Calculations on the (110) facet of Sn4Cu (space group Ccce) (slab thickness = 8.3 Å) with DFT (PBE) yield a work function of 4.0 eV.